Computed values

At the DFT-LDA level, Li2PtIn (F-43m) shows a calculated band gap of 0.00 eV.